La3AlS6 [#36] | DFT (r2SCAN) | NLO coefficient d_powder 3.63 pm/V | largest second-harmonic generation d coefficient for all-parallel polarisations 6.01 pm/V | Miller δ 0.039 pm/V
Tb3CuSiS7 [#173] | DFT (r2SCAN) | frequency of the highest polar LO mode 574 1/cm